Calculations on Ga7C (Cm) with DFT-r2SCAN yield a magnetic moment per atom of 0.0 μB/atom.